compound & system & theory & remark & result \\
\hline
gas-phase reaction between SiHCl$_3$ and GeH$_2$ yielding the insertion product GeH$_3$SiCl$_3$ & - & PW6B95-D3(BJ)//ωB97X-D3(BJ) & - & enthalpy of reaction at 298 K -173.5 kJ/mol \\
the gas-phase abstraction Mo((CH3)3CN)2Cl2 + OH → Mo(CH3C(CH2)(CH3)N)((CH3)3CN)Cl2 + H2O & - & PW6B95-D3(BJ)//ωB97X-D3(BJ) & the same calculation in ωB97M-V missed its lab check on transition metals' reaction enthalpies; a species has a lower, rearranged form & enthalpy of reaction at 298 K -61.1 kJ/mol \\
gas-phase protolysis Cu(hfac)(cod) + HCl → Cu(cod)Cl + Hhfac & Hhfac: hexafluoroacetylacetone (enol), cod: 1,5-cyclooctadiene, hfac: hexafluoroacetylacetonate & r²SCAN-D4//ωB97X-D3(BJ) & the same calculation in ωB97M-V missed its lab check on transition metals' reaction enthalpies & enthalpy of reaction at 298 K 33.0 kJ/mol \\
MoBr$_4$ + (CH$_3$)$_3$CNH$_2$ → Mo((CH$_3$)$_3$CNH)Br$_3$ + HBr (protonolysis, gas phase) & - & ωB97M-V//ωB97X-D3(BJ) & this method missed its lab check on transition metals' reaction enthalpies & enthalpy of reaction at 298 K 8.5 kJ/mol; Gibbs free energy of reaction at 100 °C and 1 bar 12.0 kJ/mol; Gibbs free energy of reaction at 200 °C and 1 bar 13.2 kJ/mol; Gibbs free energy of reaction at 300 °C and 1 bar 14.2 kJ/mol; Gibbs free energy of reaction at 400 °C and 1 bar 15.1 kJ/mol \\